DFT results

| Formula | Space group | Case | Functional | Remark | Result |
|---|---|---|---|---|---|
| NbPd9Al2 | P4/mmm | neutral Al vacancy, 48-atom cell | r²SCAN | - | average displacement of first-nearest-neighbor atoms away from the defect site 0.020 angstrom; maximum change in position of a host atom 0.129 angstrom |
| BiAsSe3 | R3m | two-dimensional crystal, 1 layer | optB88-vdW | - | calculated lowest direct band-gap energy E_dir 1.224 eV |
| RuNb2Ta2 | I4/mmm | - | r²SCAN | - | density of electronic states g(E) within roughly 0.2 eV on either side of the Fermi level 0.572 states/eV per atom |
| CuAuLaCa | F-43m | neutral missing Au atom (v_Au), 32-atom cell | HSE | - | density of electronic states g(E) within roughly 0.4 eV on either side of the Fermi level 0.581 states/eV per atom |
| HfZr2S2Te2Se2 | Cm | - | r2SCAN+D3(BJ) | - | mean Se–neighbor distance (3 nearest neighbors) 2.686 angstrom; mean Te–neighbor distance (3 nearest neighbors) 2.892 angstrom |
| Ti5ZrC6 | P-3m1 | neutral missing Ti atom (v_Ti) (site 3 of 3), 48-atom cell | GGA-PBEsol | doubtful: the cell's symmetry or starting geometry may have kept it from a lower structure | density of electronic states g(E) within roughly 0.4 eV on either side of the Fermi level 0.245 states/eV per atom |
| CrGa4 | Im-3m | neutral Cr vacancy, 25-atom cell, Ga-rich | PET-OMat-S (machine-learned potential) | - | E_f 2.12 eV |
| TiSnAg2S4 | Pmn21 | - | HISS | - | calculated lowest direct band-gap energy E_dir 2.111 eV; directionally averaged hole effective mass (harmonic mean) 0.915 m_0 |
| AlMoTi2 | P4/mmm | - | GGA-PBEsol | - | density of electronic states g(E) within roughly 0.4 eV on either side of the Fermi level 0.710 states/eV per atom |
| MgB2C2 | Pnnm | neutral B vacancy, 60-atom cell, from the pure elements | r²SCAN | - | E_f 4.80 eV |
| gamma2-Al8Mn5 | R3m | Pd at the Al position (Pd_Al) (next to 9 Al and 3 Mn), 1 in 16 | r²SCAN | doubtful: the run may have ended in a false, metastable or unconverged electronic or spin state | substitutional energy -1.80 eV |
| Sr2NiH4 | I4/mmm | - | PBE0 | - | calculated energy band gap 1.41 eV |